DFT results

When a neutral titanium vacancy (site 2 of 2) in Zr<sub>2</sub>Ti<sub>3</sub>C<sub>5</sub> (R-3m, rhombohedral) (40-atom cell, from the pure elements) is calculated with r2SCAN, the formation energy is 9.7 eV.

We ran MACE-MPA-0+D3(BJ) (machine-learned potential) on Nb<sub>2</sub>Ir<sub>2</sub>GaBi (I-42d, tetragonal) and found that its formation energy is -0.2 eV/atom.

We ran r2SCAN on Mg<sub>15</sub>Sc (P-6m2, hexagonal) and found that its density of states within about 0.4 eV of the Fermi level is 0.457 states/eV per atom.

We ran r2SCAN+rVV10 on VCrCl<sub>4</sub>I<sub>2</sub> (C2/m, monoclinic) (remark: not the ground state) and found that its mean distance from V to its 4 nearest neighbours is 2.382 Å and its mean distance from Cr to its 4 nearest neighbours is 2.351 Å.

When the (10-10) surface of YNi2In (P63/mmc) (3.8 Å film) is calculated with HSE12s (remark: doubtful: it includes the strain energy of another functional's geometry), the surface energy is 1.6 J/m2.

When a (100)-oriented Ti<sub>2</sub>Al<sub>5</sub> surface (C2/m, monoclinic) (5.7 Å film) is calculated with r2SCAN-L, the work function is 3.4 eV.

We ran HSE12s on a (110)-oriented B2 VTc surface (10.6 Å film) and found that its work function is 4.7 eV.

We ran HSE06 on Cd substituting for In (site 3 of 3) in Sr2AuIn3 (Cm) (1 in 12) and found that its substitution energy is 0.3 eV.

We ran BEEF-vdW on a (100)-oriented CdS surface (P4<sub>2</sub>/mnm, tetragonal) (10.6 Å film) (remark: doubtful: it includes the strain energy of another functional's geometry) and found that its surface energy is 0.3 J/m2.

When V<sub>2</sub>PdAg (C2/m, monoclinic) is calculated with HSE06, the density of states within about 0.4 eV of the Fermi level is 0.665 states/eV per atom.

We ran MACE-MPA-0 (machine-learned potential) on a neutral nickel vacancy (next to 8 Al) in IrNi<sub>3</sub>CuAl<sub>5</sub> (P4mm, tetragonal) (40-atom cell, from the pure elements) and found that its formation energy is 1.2 eV.

We ran HSEsol on the (010) surface of CaPb4S5 (Immm) (8.8 Å film) and found that its theoretical smallest direct gap is 1.714 eV.

We ran PET-OMat-S (machine-learned potential) on a neutral Se-on-Tl antisite in Ni2TlSe2 (I4/mmm) (25-atom cell, from the pure elements) (remark: doubtful: it relaxed to a cell whose proportions differ from the given one's by over 8%) and found that its formation energy is 0.8 eV.

When MnRh<sub>3</sub>Ga<sub>2</sub> (P-3m1, trigonal) is calculated with PBEsol, the formation energy is -0.6 eV/atom.

When Ti<sub>2</sub>CoCu (P4mm, tetragonal) is calculated with PBEsol, the formation energy is -0.1 eV/atom.

We ran r2SCAN on BaCaPt (P4/nmm, tetragonal) and found that its volume is 31 Å³/atom.